At the harmonic transition-state theory on r2SCAN+rVV10//rev-vdW-DF2 level, the reaction Al(N(CH3)2)(CH3)2* → Al(N(CH3)2)(CH3)* + CH3* on Mo(111) (remark: the same calculation in rev-vdW-DF2 missed its lab check on barriers; the saddle has no imaginary mode on a rigid slab) shows a log10 of the rate constant of the forward reaction in s⁻¹ at 200 °C of 7.6, a log10 of the rate constant of the forward reaction in s⁻¹ at 300 °C of 8.5, a log10 of the rate constant of the forward reaction in s⁻¹ at 400 °C of 9.0, a log10(k_rev/s⁻¹) at 300 °C, per site at unit coverages of 8.4 and a log10 of the probability of reaction per surface impingement from the gas at 300 °C of 0.0.
According to harmonic transition-state theory on RPBE//rev-vdW-DF2, the reaction Cu(hfac)(cod)* + H* → Cu(cod)* + Hhfac* on Al-terminated θ-CuAl2(001) (Hhfac: hexafluoroacetylacetone (enol), cod: 1,5-cyclooctadiene, hfac: hexafluoroacetylacetonate) (remark: a bond is so stretched that an adsorbate may be little more than its pieces; the barrier may be far too high, as the path may not begin at the reactant's lowest pose; only an estimate, as no saddle converged) has a log10 k_fwd (s⁻¹ per site, unit coverages) at 200 °C of 1.8, a log10 k_fwd (s⁻¹ per site, unit coverages) at 300 °C of 3.6 and a log10 k_fwd (s⁻¹ per site, unit coverages) at 400 °C of 4.9.
At the harmonic transition-state theory on optB88-vdW//rev-vdW-DF2 level, the surface reaction cyclo[CH2CH2CH2CH2CH2CH](ads) → cyclo[CH2CH2CH2CH2CHCH](ads) + H(ads) on TiN(100) with mixed N/Ti termination (remark: the same calculation in rev-vdW-DF2 missed its lab check on barriers) shows a log10 of the rate constant of the forward reaction in s⁻¹ at 200 °C of 2.6, a log10 of the rate constant of the forward reaction in s⁻¹ at 300 °C of 4.5, a log10 of the rate constant of the forward reaction in s⁻¹ at 400 °C of 5.8 and a log10(k_rev/s⁻¹) at 300 °C, per site at unit coverages of 7.5.
At the harmonic transition-state theory on r2SCAN+rVV10//rev-vdW-DF2 level, the dissociation of adsorbed AlH3 into adsorbed AlH2 and H on the Al/Co-terminated CoAl(110) surface (remark: the same calculation in rev-vdW-DF2 missed its lab check on barriers; the slab's lower magnetic state isn't used) shows a log10 of the rate constant of the forward reaction in s⁻¹ at 200 °C of 13.0, a log10 of the rate constant of the forward reaction in s⁻¹ at 300 °C of 13.1, a log10 of the rate constant of the forward reaction in s⁻¹ at 400 °C of 13.1, a log10(k_rev/s⁻¹) at 300 °C, per site at unit coverages of 11.9 and a log10 of the probability of reaction per surface impingement from the gas at 300 °C of 0.0.
At the harmonic transition-state theory on r2SCAN+rVV10//rev-vdW-DF2 level, the dissociation of adsorbed MoI4 into adsorbed MoI3 and I on Mo/Si-terminated tetragonal MoSi2(110) (remark: the same calculation in rev-vdW-DF2 missed its lab check on barriers; the saddle has no imaginary mode on a rigid slab) shows a log10 of the rate constant of the forward reaction in s⁻¹ at 200 °C of 6.9, a log10 of the rate constant of the forward reaction in s⁻¹ at 300 °C of 8.0, a log10 of the rate constant of the forward reaction in s⁻¹ at 400 °C of 8.7, a log10(k_rev/s⁻¹) at 300 °C, per site at unit coverages of 11.9 and a log10 of the probability of reaction per surface impingement from the gas at 300 °C of 0.0.
According to harmonic transition-state theory on rev-vdW-DF2, the reaction TiI* + H* → Ti* + HI* on Si-terminated TiSi(210) (axes b < c < a) (remark: this method missed its lab check on barriers; probably too high; no saddle, and the path may rise further) has a log10 k_fwd (s⁻¹ per site, unit coverages) at 200 °C of -10.5, a log10 k_fwd (s⁻¹ per site, unit coverages) at 300 °C of -6.1, a log10 k_fwd (s⁻¹ per site, unit coverages) at 400 °C of -3.0 and a log10(k_rev/s⁻¹) at 300 °C, per site at unit coverages of 12.3.
At the harmonic transition-state theory on r2SCAN+rVV10//rev-vdW-DF2 level, the decomposition step of surface-bound cyclic C(CH3)CH2CH2CH2CH2 to cyclic C(CH3)CH2CH2CH2CH plus adsorbed H on Rh(111) (remark: the same calculation in rev-vdW-DF2 missed its lab check on barriers; the slab's lower magnetic state isn't used) shows a log10 of the rate constant of the forward reaction in s⁻¹ at 200 °C of 10.7, a log10 of the rate constant of the forward reaction in s⁻¹ at 300 °C of 11.1, a log10 of the rate constant of the forward reaction in s⁻¹ at 400 °C of 11.3 and a log10(k_rev/s⁻¹) at 300 °C, per site at unit coverages of 4.8.
At the harmonic transition-state theory on rev-vdW-DF2 level, CH3CO* dissociation to CH2CO* + H* at the (211) surface of iridium (remark: this method missed its lab check on barriers) shows a log10 of the rate constant of the forward reaction in s⁻¹ at 200 °C of 3.5, a log10 of the rate constant of the forward reaction in s⁻¹ at 300 °C of 5.1, a log10 of the rate constant of the forward reaction in s⁻¹ at 400 °C of 6.2 and a log10(k_rev/s⁻¹) at 300 °C, per site at unit coverages of 4.1.
At the harmonic transition-state theory on optB88-vdW//rev-vdW-DF2 level, CH3C(CH2)OH* → CH3C(CH)OH* + H* on Ru/Si-terminated RuSi(110) with the CsCl structure (remark: the same calculation in rev-vdW-DF2 missed its lab check on barriers) shows a log10 of the rate constant of the forward reaction in s⁻¹ at 200 °C of 2.0, a log10 of the rate constant of the forward reaction in s⁻¹ at 300 °C of 3.7, a log10 of the rate constant of the forward reaction in s⁻¹ at 400 °C of 5.0, a log10(k_rev/s⁻¹) at 300 °C, per site at unit coverages of 7.0 and a log10 of the probability of reaction per surface impingement from the gas at 300 °C of -5.6.
At the harmonic transition-state theory on RPBE//rev-vdW-DF2 level, the reaction Ru(C6H6)(chd)* → Ru(C6H6)* + chd* on Ru(0001) precovered with 7.5 H per nm² (1.59 nm² cell, chd: 1,3-cyclohexadiene) (remark: only an estimate, as no saddle converged; may be too fast, as any rise to the separated fragments isn't counted; the reactant is unbound in this method, so this means little) shows a log10 of the rate constant of the forward reaction in s⁻¹ at 200 °C of -21.7, a log10 of the rate constant of the forward reaction in s⁻¹ at 300 °C of -15.5 and a log10 of the rate constant of the forward reaction in s⁻¹ at 400 °C of -11.1.
According to harmonic transition-state theory on RPBE//rev-vdW-DF2, H elimination from adsorbed cyclo[CH(SiH)CHCHCHCH] to adsorbed cyclo[CH(Si)CHCHCHCH] plus adsorbed H on the Si-terminated Mo3Si(110) surface has a log10 of the rate constant of the forward reaction in s⁻¹ at 200 °C of 9.1, a log10 of the rate constant of the forward reaction in s⁻¹ at 300 °C of 9.8 and a log10 of the rate constant of the forward reaction in s⁻¹ at 400 °C of 10.4.
At the harmonic transition-state theory on RPBE//rev-vdW-DF2 level, the NiSi(010) surface step Si3H8(ad) → SiH3SiHSiH3(ad) + H(ad) (Ni/Si-terminated, cell edges b < a < c) (remark: an adsorbate has partly split; further bonds break past the saddle) shows a log10 of the rate constant of the forward reaction in s⁻¹ at 200 °C of 11.8, a log10 of the rate constant of the forward reaction in s⁻¹ at 300 °C of 12.0 and a log10 of the rate constant of the forward reaction in s⁻¹ at 400 °C of 12.2.
According to harmonic transition-state theory on rev-vdW-DF2, NH3* + F* → NH2* + HF* on δ-Ni2Si(100) (Ni termination, b < a < c) (remark: this method missed its lab check on barriers) has a log10 k_fwd (s⁻¹ per site, unit coverages) at 200 °C of 1.2, a log10 k_fwd (s⁻¹ per site, unit coverages) at 300 °C of 3.2, a log10 k_fwd (s⁻¹ per site, unit coverages) at 400 °C of 4.7 and a log10(k_rev/s⁻¹) at 300 °C, per site at unit coverages of 11.4.
At the harmonic transition-state theory on optB88-vdW//rev-vdW-DF2 level, the reaction SiH* → H* + Si* on Si-terminated C49-TiSi2(021) (axes a < c < b) (remark: the same calculation in rev-vdW-DF2 missed its lab check on barriers) shows a log10 of the rate constant of the forward reaction in s⁻¹ at 200 °C of 9.2, a log10 of the rate constant of the forward reaction in s⁻¹ at 300 °C of 9.8, a log10 of the rate constant of the forward reaction in s⁻¹ at 400 °C of 10.2 and a log10(k_rev/s⁻¹) at 300 °C, per site at unit coverages of 9.0.
According to harmonic transition-state theory on optB88-vdW//rev-vdW-DF2, the reaction CH3C(CH2)NC(CH3)N* → CH3C(CH2)N* + CH3CN* on Cu(111) (remark: the same calculation in rev-vdW-DF2 missed its lab check on barriers) has a log10 of the rate constant of the forward reaction in s⁻¹ at 200 °C of 1.4, a log10 of the rate constant of the forward reaction in s⁻¹ at 300 °C of 3.5, a log10 of the rate constant of the forward reaction in s⁻¹ at 400 °C of 5.0 and a log10(k_rev/s⁻¹) at 300 °C, per site at unit coverages of 7.3.
According to harmonic transition-state theory on RPBE//rev-vdW-DF2, the reaction SiHOC(CH3)(CHC(CH3)(O))* → SiOC(CH3)(CHC(CH3)(O))* + H* on Co/Si-terminated CoSi(100) has a log10 of the rate constant of the forward reaction in s⁻¹ at 200 °C of 9.8, a log10 of the rate constant of the forward reaction in s⁻¹ at 300 °C of 10.5, a log10 of the rate constant of the forward reaction in s⁻¹ at 400 °C of 10.9 and a log10(k_rev/s⁻¹) at 300 °C, per site at unit coverages of 11.5.
According to harmonic transition-state theory on r2SCAN+rVV10//rev-vdW-DF2, the dissociation of adsorbed NHCHCHNH into adsorbed NHCHCHN and H on the Al/Ni-terminated NiAl(110) surface (remark: the same calculation in rev-vdW-DF2 missed its lab check on barriers) has a log10 of the rate constant of the forward reaction in s⁻¹ at 200 °C of 5.0, a log10 of the rate constant of the forward reaction in s⁻¹ at 300 °C of 6.6, a log10 of the rate constant of the forward reaction in s⁻¹ at 400 °C of 7.8, a log10(k_rev/s⁻¹) at 300 °C, per site at unit coverages of 1.9 and a log10 of the probability of reaction per surface impingement from the gas at 300 °C of 0.0.
According to harmonic transition-state theory on r2SCAN+rVV10//rev-vdW-DF2, I transfer from Al(CH3CH(CH2)CH3)3I* to the Al/Sc-terminated Al3Sc(111) surface to give Al(CH3CH(CH2)CH3)3* and I* (remark: the same calculation in rev-vdW-DF2 missed its lab check on barriers; an adsorbate has partly split) has a log10 of the rate constant of the forward reaction in s⁻¹ at 200 °C of 10.4, a log10 of the rate constant of the forward reaction in s⁻¹ at 300 °C of 10.8 and a log10 of the rate constant of the forward reaction in s⁻¹ at 400 °C of 11.1.
At the harmonic transition-state theory on r2SCAN+rVV10//rev-vdW-DF2 level, Me-amd* + H2O* → HMe-amd* + OH* on the Ni(111) surface (HMe-amd: N,N'-dimethylacetamidine, Me-amd: N,N'-dimethylacetamidinate) (remark: the same calculation in rev-vdW-DF2 missed its lab check on barriers) shows a log10 k_fwd (s⁻¹ per site, unit coverages) at 200 °C of 7.6, a log10 k_fwd (s⁻¹ per site, unit coverages) at 300 °C of 8.0, a log10 k_fwd (s⁻¹ per site, unit coverages) at 400 °C of 8.3 and a log10(k_rev/s⁻¹) at 300 °C, per site at unit coverages of 8.6.
At the harmonic transition-state theory on RPBE//rev-vdW-DF2 level, CH3NCH2* dissociation to CH3NCH* + H* at the (0001) surface of cobalt shows a log10 of the rate constant of the forward reaction in s⁻¹ at 200 °C of 11.8, a log10 of the rate constant of the forward reaction in s⁻¹ at 300 °C of 12.1, a log10 of the rate constant of the forward reaction in s⁻¹ at 400 °C of 12.3, a log10(k_rev/s⁻¹) at 300 °C, per site at unit coverages of 7.9 and a log10 of the probability of reaction per surface impingement from the gas at 300 °C of -3.0.
At the harmonic transition-state theory on optB88-vdW//rev-vdW-DF2 level, the reaction CH2NCH* → CHNCH* + H* on Si-terminated CoSi2(111) (remark: the same calculation in rev-vdW-DF2 missed its lab check on barriers) shows a log10 of the rate constant of the forward reaction in s⁻¹ at 200 °C of 8.9, a log10 of the rate constant of the forward reaction in s⁻¹ at 300 °C of 9.7, a log10 of the rate constant of the forward reaction in s⁻¹ at 400 °C of 10.3 and a log10(k_rev/s⁻¹) at 300 °C, per site at unit coverages of 9.3.
According to harmonic transition-state theory on RPBE//rev-vdW-DF2, the reaction CH3CHC* → CH2CHC* + H* on Si-terminated PtSi(011) (axes b < a < c) (remark: the surface itself rearranges) has a log10 of the rate constant of the forward reaction in s⁻¹ at 200 °C of -0.3, a log10 of the rate constant of the forward reaction in s⁻¹ at 300 °C of 1.9 and a log10 of the rate constant of the forward reaction in s⁻¹ at 400 °C of 3.4.
At the harmonic transition-state theory on rev-vdW-DF2 level, Ta(HBr)NBr4* dissociation into TaNBr4* + HBr* on the nitrogen-terminated (10-11) surface of ε-TaN (remark: this method missed its lab check on barriers; the barrier may be too low, as DFT didn't follow the whole path) shows a log10 of the rate constant of the forward reaction in s⁻¹ at 200 °C of 12.4, a log10 of the rate constant of the forward reaction in s⁻¹ at 300 °C of 12.5, a log10 of the rate constant of the forward reaction in s⁻¹ at 400 °C of 12.6 and a log10(k_rev/s⁻¹) at 300 °C, per site at unit coverages of -5.6.